DFT results

Task: estimate the DFT-r2SCAN result for a CdZn4Se4S(152) slab (Imm2, orthorhombic) (top layer CdZn4Se4S, then CdZn4Se4S, from the bulk band edges).
Answer: E_vac − E_VBM 6.02 eV

Q: What does DFT-HSE06 give for the (010) surface of Ca2PO3N (Pnma) (ending in O over Ca2PON, from the bulk band edges)?
A: The E_vac − E_VBM is 6.04 eV.

Q: What does DFT-HSE06 give for a zircon-type scandium vanadate(110) slab (I41/amd, tetragonal) (top layer 2 O, then ScV, from the bulk band edges)?
A: The E_vac − E_VBM is 8.96 eV.

Task: estimate the DFT-r2SCAN result for a Ba2Cu3VS6(110) slab (C2/c, monoclinic) (top layer S, then S and Ba, from the bulk band edges).
Answer: E_vac − E_VBM 4.86 eV

Q: What does DFT-r2SCAN give for a cadmium germanium phosphide chalcopyrite(001) slab (top layer half a plane of P, then CdGe, from the bulk band edges)?
A: The E_vac − E_VBM is 5.48 eV.

Task: estimate the DFT-r2SCAN result for a Sr2Pt(OH)8(100) slab (P21/c, monoclinic) (top layer H, then O, H and O, from the bulk band edges).
Answer: E_vac − E_VBM 5.22 eV

Q: What does DFT-HSE06 give for a Sr2InTaO6(11-1) slab (C2/m, monoclinic) (top layer Sr1.5O1.5 (out of Sr2O2), then O, from the bulk band edges)?
A: The E_vac − E_VBM is 5.35 eV.

Q: What does DFT-HSE06 give for a Ba2Cd(HPO4)2(H2PO4)2(001) slab (P21/c, monoclinic) (top layer O (out of BaO), then 2 H, from the bulk band edges)?
A: The E_vac − E_VBM is 9.32 eV.

Q: What does DFT-HSE06 give for a Sr3Zr2O7(100) slab (I4/mmm, tetragonal) (top layer Sr3Zr2O7, then Sr3Zr2O7, from the bulk band edges)?
A: The E_vac − E_VBM is 5.21 eV.

Task: estimate the DFT-HSE06 result for the (001) face of Y2WO6 (yttrium oxytungstate) (P212121, orthorhombic) (top layer 2 O, then O, from the bulk band edges).
Answer: E_vac − E_VBM 8.98 eV

Task: estimate the r2SCAN+rVV10 result for an Ag3TaTe4(100) slab (P-43m, cubic) (top layer half a plane of Ag, then 2 Te, from the bulk band edges).
Answer: E_vac − E_VBM 4.47 eV

Q: What does DFT-r2SCAN give for the (0001) surface of NiRhF6 (R-3) (ending in half a plane of Ni over 3 F, from the bulk band edges)?
A: The E_vac − E_VBM is 8.65 eV.

Task: estimate the DFT-r2SCAN result for a Sr2Ag(AsO4)2(310) slab (C2/m, monoclinic) (top layer 2 O, then O, from the bulk band edges).
Answer: E_vac − E_VBM 6.58 eV

Task: estimate the DFT-HSE06 result for a kesterite Ag2ZnGeS4(112) slab (top layer S, then 2 S, from the bulk band edges).
Answer: E_vac − E_VBM 6.92 eV

Q: What does DFT-r2SCAN give for a ST12 germanium(001) slab (top layer half a plane of Ge, then Ge, Ge, Ge and Ge, from the bulk band edges)?
A: The E_vac − E_VBM is 4.98 eV.
In experiments on Ge (phase not stated), the ionisation energy is 4.8 eV (photothreshold).

Task: estimate the DFT-r2SCAN result for the (11-1) surface of K4Ti3S14 (C2/c) (ending in K over S, from the bulk band edges).
Answer: E_vac − E_VBM 3.93 eV

Task: estimate the DFT-HSE06 result for a LaAl3O6(110) slab (C2/c, monoclinic) (top layer 2 O, then Al, from the bulk band edges).
Answer: E_vac − E_VBM 8.30 eV

Q: What does r2SCAN+rVV10 give for the (010) surface of C12H8MnN4S2 (C2/c) (ending in 4 H (out of MnH4S2) over 2 C, 2 C, 2 C, 2 C, 2 H, C2N2, 2 H, MnS2 (out of MnH4S2) and 2 C, from the bulk band edges)?
A: The E_vac − E_VBM is 2.83 eV.

Q: What does r2SCAN+U give for the (011) surface of V2O3 (Iba2) (ending in VO2 over V2O2, from the bulk band edges)?
A: The E_vac − E_VBM is 4.31 eV.

Task: estimate the DFT-HSE06 result for the (010) face of MgSiP2 (magnesium silicon phosphide) (Pna21, orthorhombic) (top layer P, then MgSi, from the bulk band edges).
Answer: E_vac − E_VBM 5.82 eV

Q: What does DFT-r2SCAN give for an Er(SeO3)Cl(010) slab (Pnma, orthorhombic) (top layer O, then ErSeOCl, from the bulk band edges) (remark: 4f levels left out)?
A: The E_vac − E_VBM is 7.82 eV.

Task: estimate the DFT-HSE06 result for a rutile magnesium fluoride(110) slab (P42/mnm, tetragonal) (top layer F, then Mg2F2, from the bulk band edges).
Answer: E_vac − E_VBM 11.41 eV

Task: estimate the DFT-HSE06 result for a Zn3(HPO4)(SeO3)2·H2O(1-10) slab (P-1, triclinic) (top layer O, then half a plane of O, half a plane of Se, H, half a plane of O, ZnSe, O and O, from the bulk band edges).
Answer: E_vac − E_VBM 8.70 eV

Task: estimate the r2SCAN+rVV10 result for a SbS2(001) slab (C2/m, monoclinic) (top layer S, then Sb, from the bulk band edges).
Answer: E_vac − E_VBM 5.22 eV

Task: estimate the DFT-HSE06 result for a defect chalcopyrite zinc indium telluride(001) slab (top layer half a plane of In, then 2 Te, from the bulk band edges).
Answer: E_vac − E_VBM 5.24 eV

Q: What does DFT-r2SCAN give for a tetragonal perovskite strontium zirconate(001) slab (top layer ZrO2, then SrO, from the bulk band edges)?
A: The E_vac − E_VBM is 5.52 eV.

Q: What does DFT-r2SCAN give for the (001) surface of LaB2O4Cl (P-1) (ending in Cl over La, from the bulk band edges)?
A: The E_vac − E_VBM is 8.32 eV.

Q: What does DFT-HSE06 give for the (010) surface of K3GaTe3 (P21/c) (ending in KTe over KTe and K, from the bulk band edges)?
A: The E_vac − E_VBM is 4.81 eV.

Q: What does DFT-r2SCAN give for a CsMgH3(01-12) slab (R-3m, rhombohedral) (top layer half a plane of H, then Cs, from the bulk band edges)?
A: The E_vac − E_VBM is 4.31 eV.

Q: What does DFT-r2SCAN give for a Sr3Sn2O7(001) slab (I4/mmm, tetragonal) (top layer O, then Sr, from the bulk band edges)?
A: The E_vac − E_VBM is 4.72 eV.

Task: estimate the DFT-r2SCAN result for a LiInNb3Cl9(01-1) slab (P-1, triclinic) (top layer Cl, then Cl, Cl and Li, from the bulk band edges).
Answer: E_vac − E_VBM 5.11 eV

Q: What does DFT-HSE06 give for the (201) surface of Y2Be2GeO7 (P-421m) (ending in half a plane of O over half a plane of O and O, from the bulk band edges)?
A: The E_vac − E_VBM is 7.68 eV.